Simulation summary

an adatom of K on free-standing monolayer 1T-PtSe2 was studied in hybrid DFT (HSE06) (remark: depends on the cell's size; a hybrid suits the metal reservoir poorly; not checked against measurements), where its defect formation energy in the neutral charge state, with the K chemical potential set by bcc K equals -0.92 eV.
Within HSE06 + Boltzmann transport with a constant relaxation time, cubic Hf3Au2Al (Fd-3m, No. 227) (at the r2SCAN equilibrium geometry) (remark: the same calculation in r2SCAN missed its lab check on Hall coefficients for a constant mean free path) is found to have an ordinary Hall coefficient R0 in the weak-field limit at 295 K (negative for electron-like carriers) of 1.52 ×10⁻¹⁰ m³/C.
Within PBE0-D3(BJ)/SMD//B3LYP-D4 with no outer waters and a literature proton hydration energy, the aqueous half-reaction [Cu(C2H3O2)2(H2O)3] + e⁻ ⇌ [Cu(C2H3O2)2]⁻ + 3 H2O (ligand, in any protonation state: acetate) (remark: the same calculation in ωB97M-V/SMD missed its lab check; the method's mean absolute error on like measurements is 0.38 V) is found to have an E⁰ vs. standard hydrogen electrode of 0.21 V.
SiH4 on the CO-modified CoSi2(111) slab (silicon termination, initial CO surface density 3.6 per nm²) (slab cell with a surface area of 1.12 nm²) was studied in RPBE//rev-vdW-DF2 (remark: the same calculation in rev-vdW-DF2 missed its lab check on clean surfaces), where its adsorption energy (negative values indicate binding) equals 0.12 eV and its change in adsorption energy relative to the clean surface (positive = weaker binding) equals 0.02 eV.
the gas-phase reaction e + CoH(CO)3 → Co(CO)3 + H⁺ + 2e was studied in PBE0-D3(BJ)//ωB97X-D3(BJ) (remark: not checked against measurements; the double hybrid and the other functionals disagree), where its thermochemical threshold Eth(0 K) equals 15.79 eV.
Si(100)-(2×1), with one OH and one H on each dimer, and every OH on the same side of the row, after replacing 1.7 OH per nm² by F (1.18 nm² cell) was studied in r2SCAN+rVV10 (remark: from a provisional projection), where its mean ICOHP of the intact Si–Si back bonds before modification, for surface Si bonded to 1 F of the added atoms equals -5.38 eV and its bond-averaged ICOHP for intact back bonds from surface Si with 1 added F to neighboring Si, after modification equals -5.49 eV.
Oxygen atoms randomly occupying carbon lattice sites in hexagonal tungsten carbide (P-6m2, No. 187) (C-site fraction 24%, overall site fraction 11.8/100) was studied in DFT (PBEsol), where its Fermi-level DOS per atom equals 0.35 states/(eV atom).
C_O in rutile stannic oxide (charge -1, spin 1/2, about C2v symmetry, nucleus: O with 3 Sn at 1.99 to 2.12 Å, 2.72 Å from the atom with the most spin) was studied in PBEsol on HSE06 geometries, where its ¹⁷O A_iso equals 6.91 MHz, its ¹⁷O anisotropic HFCC A_aniso (A∥ = A_iso + 2A_aniso) equals -1.89 MHz, its ¹⁷O nuclear quadrupole coupling e²Qq/h equals 5.67 MHz and its net spin within the atom's Voronoi cell equals 0.006 electrons.
the gas-phase dissociative electron attachment e⁻ + Si3H8 → Si2H5 + SiH3⁻ was studied in ωB97M-V//ωB97X-D3(BJ) (remark: not checked against measurements), where its thermochemical threshold Eth(0 K) equals 1.78 eV.
Within r2SCAN+rVV10, HF on hydroxylated anatase TiO2(001) with 4.7 terminal OH per nm² (coverage 0.78 per nm², reacted: split into F (on Ti) and H (on O), 1 F-H bond opened) (remark: not checked against measurements; the real surface's reconstruction is left out; other products may be lower) is found to have a reactive adsorption energy relative to the gas-phase molecule (negative = exothermic) of -1.16 eV.
the Σ9 (221)[1-10] symmetric tilt grain boundary in diamond-cubic C was studied in DFT (r2SCAN) (remark: from thin grains and few k-points, so it can be tenths of an eV off), where its computed Eg equals 4.48 eV.
Within r2SCAN-D4//ωB97X-D3(BJ), e + OsO2F → F + OsO2+ + 2e (dissociative ionization, gas phase) (remark: not checked against measurements) is found to have a thermochemical threshold Eth(0 K) of 15.01 eV.
an O vacancy near the SiO2/4H-SiC(1-100) interface (2.6 Å from interface 2 in a-SiO2, coordinated by 2 Si) was studied in hybrid DFT (HSE06) (remark: one site in one model; a metastable level; this method missed its lab check), where its optical transition level for charge +2 → +1 above EV of 4H-SiC equals 2.70 eV, its Franck-Condon shift in the final state of the +2 → +1 charge transition equals 2.20 eV and its mass-weighted displacement ΔQ between charge states +2 and +1 equals 5.3 amu^½ Å.
gaseous Mo(EtCp)2H2⁻ (doublet, anion of: bis(ethylcyclopentadienyl)dihydridomolybdenum) was studied in ωB97X-D3(BJ) (remark: the ion is at best metastable), where its shortest Mo–C bond length (central atom to ligand) equals 2.223 Å, its longest Mo(center)–C(ligand) distance equals 2.690 Å, its Mo–H interatomic distance (central atom to ligand) equals 1.700 Å, its EtCp-Mo-EtCp angle equals 129 degrees, its smallest EtCp-Mo-H angle equals 109 degrees and its largest EtCp-Mo-H angle equals 111 degrees.
a Si dangling bond (backed by two O and one Si) near the interface of SiO2 on Si0.75Ge0.25(110) strained to Si (1.4 Å into the amorphous SiO2 from interface 1, total charge 0, reaction: Si• + H2O → Si-OH + H) was studied in RPBE (remark: one path at one site in one model; the released atom ends up bonded, not free; an end point may not be fully relaxed; more than one step, with one saddle converged; the path dips below its start; not checked against measurements), where its forward activation energy equals 0.46 eV.
Within hybrid DFT (HSE06), an Al atom (bonded to 4 O at 1.74 to 1.86 Å; 2.3 Å from the defect's centre; 4.1 Å into the amorphous Al2O3 from the interface at the N face (000-1) of Al0.25Ga0.75N) at an O vacancy (charge 0; 3.2 Å into the amorphous Al2O3 from the interface at the N face (000-1) of Al0.25Ga0.75N) in a stack of Al2O3 on (0001)-oriented Al0.25Ga0.75N (remark: one small model of the interface; the glass has partly ordered) is found to have a ground-state Al partial charge from intrinsic atomic orbitals of 1.24 e.
Within PBEsol (partly with r2SCAN force constants) + T-matrix and Boltzmann transport, Li_In in rhombohedral indium gallium zinc oxide (R3m, No. 160) (ordered cell, q = -2, no phonon-electron scattering, n_def = 1e20 cm⁻³, isotropic average) (remark: the same calculation in r2SCAN missed its lab check on dopants that give free carriers; the defect's scattering is probably a little low; the real, disordered material conducts heat much less well; rough, as an atom is too loosely held to be harmonic) is found to have a κph at 300 K for a 20 nm phonon-boundary scattering length of 4.61 W/m-K, a κph at 300 K for a 100 nm phonon-boundary scattering length of 7.71 W/m-K and a κph at 300 K for a 1000 nm phonon-boundary scattering length of 12.8 W/m-K.
Within rev-vdW-DF2//r2SCAN+rVV10, the reaction SiH2Cl2(g) → SiHCl2* + H* (dissociative adsorption; SiHCl2 goes to the Ge atom and H to the Si atom) at the two atoms of one dimer (bare Si and bare Ge) on Si(001)-(2×1) with all other surface sites capped by H (in-plane supercell area 2.36 nm²) (remark: r2SCAN+rVV10 missed its lab check on barriers) is found to have an energy barrier measured from the adsorbed state of 0.26 eV, a transition state energy with respect to the isolated reactants of -0.10 eV, an activation energy of the reverse reaction of 1.86 eV and an Ea,overall (largest energy increase from any state to a later one) of 0.26 eV.
Within one-shot HSE06 on r2SCAN+rVV10 orbitals and geometries, free-standing wz-ZnO(11-20) (bulk space group P6_3mc, thickness of 10 cation layers) (under +2% biaxial strain, clean surfaces) (remark: not checked against measurements) is found to have a surface energy per unit area (mean of both faces, relative to the equally strained crystal) of 0.96 J/m2, an energy relative to the bulk wurtzite (P63mc) phase without strain of 189.1 meV per cation and an energy of the equally strained crystal that it was cut from relative to the bulk wurtzite (P63mc) phase without strain of 6.8 meV per cation.
Within rev-vdW-DF2//r2SCAN+rVV10, NO adsorbed on dried amorphous SiO2, with strained, exposed Si and 1.4 free OH per nm² (coverage 0.69 per nm², intact) (remark: the same calculation in r2SCAN+rVV10 missed its lab check; one small patch, and a learned potential made the glass; the surface is metastable, as it has a lower form) is found to have an E_ads (negative for stable adsorption) of -0.22 eV.
Within DFT (PBEsol), disorder due to antisite defects in orthorhombic palladium monosilicide (Pnma, No. 62) (long-range order parameter S = 0.75, with 1 fully ordered and 0 fully disordered) (remark: a cell changed shape, which a film might not allow) is found to have an atomic RMSD from ideal lattice sites of 0.39 Å and a largest principal strain against the perfect crystal at equal volume (in any cell, uncertain by up to 2 points) of 4.8 %.
W-site Ir in amorphous W2N (averaged over sites) was studied in RPBE on r2SCAN geometries (remark: not checked against measurements; a learned potential made the glass; some hops end in hardly any well; sites were chosen for an easy hop of the host's atom), where its ΔE‡ for the hop into a neighboring W vacancy equals 1.61 eV.
An O atom (bonded to 1 In and 2 Ga; 2.38 Å from the defect) at an O vacancy holding two H (charge 0; as two H on metals; the missing O was bonded to 2 In and 1 Ga; nearest metals In at 1.8 Å, Ga at 1.8 Å, In at 2.3 Å, Ga at 3.1 Å and Ga at 3.2 Å) in amorphous In-Ga-Zn oxide (In:Ga:Zn = 1:3:2) was studied in LAK on r2SCAN geometries (remark: such values missed their lab check; a learned potential made the glass), where its ¹⁷O quadrupole coupling constant (C_Q) equals 5.32 MHz.
Within CCSD(T)//ωB97X-D3(BJ), the gas-phase dissociative ionization e⁻ + AlMe2(NMe3) → AlMe2 + NMe3⁺ + 2 e⁻ (remark: not checked against measurements) is found to have a thermochemical threshold Eth(0 K) of 8.91 eV.
Within RPBE//rev-vdW-DF2, the reaction AlH3Cl* → AlH2Cl* + H* on Al/Ir-terminated IrAl(110) (remark: this method puts whole depositions too far uphill; a bond is so stretched that an adsorbate may be little more than its pieces) is found to have a reaction energy with each species adsorbed separately of -0.75 eV.
the reactant complex of the gas-phase abstraction RhH(CO)4 + OH → Rh(CO)4 + H2O (doublet) was studied in r2SCAN-D4//ωB97X-D3(BJ) (remark: not checked against measurements), where its 298 K enthalpy referenced to the isolated reactants equals -50.9 kJ mol⁻¹.
MoO2Cl2 adsorbed on a full inhibitor layer of HCOOH (bound by HCOOH + OH* → CHO2* + H2O; 4.5 per nm²) on amorphous Al2O3 film surface with an areal OH density of 7.2/nm² (in-plane cell area 1.11 nm²) was studied in rev-vdW-DF2//r2SCAN+rVV10 (remark: not checked against measurements; one patch of a glass that a learned potential made; the slab has a lower form), where its non-dissociative adsorption energy (negative if bound) equals -0.83 eV.
Within PBE0-D3(BJ), the gas-phase reaction SbH2(NEt2) → SbH2 + NEt2 is found to have a reactant Sb-N distance to the leaving group of 2.036 Å, a summed Wiberg-Mayer bond order to the departing ligand of 0.88, a compliance-based force constant of the bond that breaks of 246 N/m, a QTAIM charge of the leaving ligand in the reactant of -0.50 e and an electronic bond dissociation energy without fragment relaxation of 215 kJ mol⁻¹.
The (310) surface of Mo (Im-3m) (unreconstructed, vicinal to (110)) was studied in LDA on rescaled PBEsol geometries (remark: not checked against measurements), where its surface energy per unit area equals 3.58 J/m2. Experimentally, Mo (Im-3m) has a mean surface energy of 1.96 J/m² (at melting point).
Within harmonic transition-state theory on RPBE//rev-vdW-DF2, the reaction Al(N(CH3)2)2* → Al(N(CH3)2)* + N(CH3)2* on Al-terminated Al3Ta(110) is found to have a log10 of the forward rate constant in s⁻¹ at 200 °C of 2.5, a log10 of the forward rate constant in s⁻¹ at 300 °C of 4.4, a log10 of the forward rate constant in s⁻¹ at 400 °C of 5.7 and a log10 of the reverse rate constant in s⁻¹ at 300 °C, per site at unit coverages of 9.0.
Within r2SCAN with semicore states, a Zn atom (bonded to 4 O at 1.91 to 2.11 Å) in a-In–Ga–Zn–O with cation ratio In:Ga:Zn = 1:3:6 (pristine structure from quench run 4) (remark: such values missed their lab check; a learned potential made the glass) is found to have a ⁶⁷Zn quadrupole coupling C_Q (eQV_zz/h) of 37.7 MHz.
Within transition-state theory on r2SCAN-D4//PBE0-D3(BJ), the gas-phase reaction TiCp(OiPr)3 → TiCpH(OiPr)2 + Me2CO (remark: not checked against measurements) is found to have a log10[k∞(200 °C)/s⁻¹] of -9.5, a log10[k∞(300 °C)/s⁻¹] of -5.6 and a log10[k∞(400 °C)/s⁻¹] of -2.8.